| compound | case | functional | remark | hafnium 4f7/2 core-electron binding energy shift (ΔCEBE) from the same level in the substrate [eV] |
|---|---|---|---|---|
| surface-hydroxylated m-HfO₂(-111) (2.3 OH_t and 2.3 OH_br per nm²) | surface Hf atom (bonded to 6 O, and to N of the adsorbate; 1.8 Å below the adsorbate-free surface's top heavy atom; one of 2 alike) beside the adsorbed product of the step O-H* + HfCp(NMe2)3 → O-Hf(C5H5)(NMe2)2* + HNMe2, coverage 0.76 × 10¹⁴ cm⁻² | PBEsol ΔSCF on r2SCAN+rVV10 geometries | its lab check passed, but had no case like this; the product may have lower forms; less sure for a transition metal in a compound | -0.01 |